| Formula | Symmetry | Case | Functional | ΔHf [eV atom⁻¹] |
|---|---|---|---|---|
| Ir2SiGeP2 | Pm | 2 + 2 superlattice | PBEsol | -0.59 |